Calculated properties

TaNbN₂ (tantalum niobium nitride) (P3̄m1, trigonal), +0.75% biaxial strain in the (11-20) plane; r2SCAN; (112̄0) out-of-plane strain: -0.623 %
NbTe (P63/mmc), +1% biaxial strain in the (11-20) plane; r2SCAN; (112̄0) out-of-plane strain: -0.944 %
TiVWCo9 (R3m), -2.4% biaxial strain in the (11-20) plane; r2SCAN; (112̄0) out-of-plane strain: 1.909 %
Ru₉Al intermetallic (P6̄m2, hexagonal), -1% biaxial strain in the (11-20) plane; r2SCAN; (112̄0) out-of-plane strain: 0.713 %
RbY₂TlSe₄ (rubidium yttrium thallium selenide) (P6̄m2, hexagonal), +2% biaxial strain in the (11-20) plane; HSE06; (112̄0) out-of-plane strain: -1.170 %
h-ZrRuP, -1% biaxial strain in the (11-20) plane; r2SCAN; (112̄0) out-of-plane strain: 0.921 %
Ge2 N1 Zr6 (P3̄1m, trigonal), -2% biaxial strain in the (11-20) plane; r2SCAN; (112̄0) out-of-plane strain: 2.464 %
SrTiV₂O₈ (strontium titanium vanadium oxide) (P3̄m1, trigonal), +3.6% biaxial strain in the (11-20) plane; HSE06; (112̄0) out-of-plane strain: -2.484 %
MgHfN₂ (magnesium hafnium nitride) (P3m1, trigonal), -0.5% biaxial strain in the (11-20) plane; HSE06; (112̄0) out-of-plane strain: 0.287 %
SrRu₂O₆ (strontium ruthenium oxide) (P3̄1m, trigonal), -0.75% biaxial strain in the (11-20) plane; r2SCAN; (112̄0) out-of-plane strain: 0.700 %
MgCoNi₃O₈ (magnesium cobalt nickel oxide) (R3̄m, rhombohedral), -3% biaxial strain in the (11-20) plane; r2SCAN; (112̄0) out-of-plane strain: 1.546 %
A-type La₂O₃, +2% biaxial strain in the (11-20) plane; PBEsol; (112̄0) out-of-plane strain: -1.935 %
8H-ZnS, -1.2% biaxial strain in the (11-20) plane; HSE06; (112̄0) out-of-plane strain: 1.032 %
C2 Ge1 Sc3 (P6₃/mmc, hexagonal), -1.5% biaxial strain in the (11-20) plane; PBEsol; (112̄0) out-of-plane strain: 1.548 %
TiS (titanium sulfide) (P6̄m2, hexagonal), +2.4% biaxial strain in the (11-20) plane; r2SCAN; (112̄0) out-of-plane strain: -1.475 %
PdAu (R-3m), -3% biaxial strain in the (11-20) plane; r2SCAN; (112̄0) out-of-plane strain: 4.412 %
YZnPb intermetallic (P6₃/mmc, hexagonal), -1.5% biaxial strain in the (11-20) plane; r2SCAN; (112̄0) out-of-plane strain: 1.000 %
alpha-B (R-3m), +0.8% biaxial strain in the (11-20) plane; HSE06; (112̄0) out-of-plane strain: -0.232 %
Sn6GeSi5 (P3m1), -0.75% biaxial strain in the (11-20) plane; r2SCAN; (112̄0) out-of-plane strain: 0.521 %
Zr₃O (zirconium oxide) (R3̄c, rhombohedral), +2% biaxial strain in the (11-20) plane; r2SCAN; (112̄0) out-of-plane strain: -2.035 %
NiAs-type PtSn (P6₃/mmc, hexagonal), +0.75% biaxial strain in the (11-20) plane; r2SCAN; (112̄0) out-of-plane strain: -0.908 %
Ge7 Si1 Sn8 (P3m1, trigonal), +0.5% biaxial strain in the (11-20) plane; r2SCAN; (112̄0) out-of-plane strain: -0.313 %
Zr₂AuGa₃ intermetallic (R3̄m, rhombohedral), -1.2% biaxial strain in the (11-20) plane; r2SCAN; (112̄0) out-of-plane strain: 0.875 %
TiSn₃S₈ (titanium tin sulfide) (R3̄m, rhombohedral), -2% biaxial strain in the (11-20) plane; r2SCAN; (112̄0) out-of-plane strain: 1.258 %
Ti₂NbCo₆Ni₃ intermetallic (R3m, rhombohedral), +0.5% biaxial strain in the (11-20) plane; r2SCAN; (112̄0) out-of-plane strain: -0.373 %
Ga4Al4Sb5As3 (P3m1), -0.75% biaxial strain in the (11-20) plane; r2SCAN; (112̄0) out-of-plane strain: 0.488 %
Cu₃Sn intermetallic (P6₃/mmc, hexagonal), +1.2% biaxial strain in the (11-20) plane; r2SCAN; (112̄0) out-of-plane strain: -1.590 %
Ge1 Hf3 Si2 Zr3 (P6̄2m, hexagonal), +1% biaxial strain in the (11-20) plane; r2SCAN; (112̄0) out-of-plane strain: -0.743 %
Sc4 Se1 Te2 (R3̄m, rhombohedral), -1% biaxial strain in the (11-20) plane; PBEsol; (112̄0) out-of-plane strain: 0.800 %
HfTiBr₆ (hafnium titanium bromide) (P3̄1m, trigonal), +4.5% biaxial strain in the (11-20) plane; r2SCAN+D3(BJ); (112̄0) out-of-plane strain: -1.458 %
Cd2SeTe (P3m1), +2% biaxial strain in the (11-20) plane; HSE06; (112̄0) out-of-plane strain: -1.875 %
IrO₃ (iridium oxide) (R3̄c, rhombohedral), +1% biaxial strain in the (11-20) plane; r2SCAN; (112̄0) out-of-plane strain: -0.420 %